DFT results

Within hybrid DFT (HSE06), Be on C's site next to O on C's site in C (Fd-3m) (charge +1, spin 1/2, about Cs symmetry, nucleus: C with 4 C at 1.53 to 1.56 Å, 2.42 Å from the atom with the most spin, mean of 2 alike) is found to have a carbon-13 contact hyperfine coupling of 15.9 MHz, a b(¹³C) (where A∥ = a + 2b) of 5.27 MHz, a local spin population from Voronoi analysis of 0.036 electrons, a site-projected net spin of s character (PAW sphere) of 0.003 electrons and a p contribution to the site's PAW-sphere spin magnetisation of 0.026 electrons.

Within PBEsol on HSE06 geometries, an Au substitutional on Si in 3C-SiC (3C polytype, charge -1, spin 1, about C3v symmetry, nucleus: C with 3 Si at 1.83 to 1.85 Å and 1 Au at 2.14 Å, 2.14 Å from the atom with the most spin, mean of 3 alike) (remark: the ground state is unsure) is found to have a carbon-13 contact hyperfine coupling of 10.4 MHz, a b(¹³C) (where A∥ = a + 2b) of 11.7 MHz and a local spin population from Voronoi analysis of 0.275 electrons.